Calculated properties

formula	case	functional	remark	specific surface energy (mean of both faces, relative to the crystal and free HF at 0 K) [J/m2]	excess energy over the bulk monoclinic (P21/c) polymorph and free HF molecules at 0 K [meV per cation]	E(parent bulk) − E(monoclinic P21/c bulk) [meV per cation]	energy of adsorption on the initially bare film, per HF (negative when energetically favoured) [eV]
Pca2_1 HfO2 (110) slab in vacuum (8 cation layers)	polarization along c, HF adsorbed on both sides, 1 per side per 36 Å² surface cell	LDA on r2SCAN+rVV10 geometries	not checked against measurements	0.59	216.5	48.6	-2.922